[TPSS] rock salt InSe in Fm-3m, No. 225, (001)-plane biaxial strain: +2.25% (remark: doubtful: the k-mesh, or the interpolation on it, may be too coarse): E_strained − E_unstrained = 4.778 meV per atom, half-trace of the in-plane stress tensor (compression negative) = 1.129 GPa